Computed values

indium gallium zinc oxide (space group P2/m, monoclinic), Zn-on-Ga antisite defect, Ga and Zn arranged in rows, +1 charge state, total spin 1, symmetry close to Cs by r2SCAN on HSE06 geometries (remark: a mean over unlike nuclei or directions) → net spin on all the Ga atoms -0.03 electrons, net spin on all the In atoms -0.02 electrons, net spin on all the O atoms 1.84 electrons, net spin on all the Zn atoms 0.21 electrons
quartz (silicon(IV) oxide) (space group P3221, trigonal), interstitial H, charge state -1, C1 symmetry by PBEsol at r2SCAN's lattice → bond length H-Si (at the defect) 1.528 Å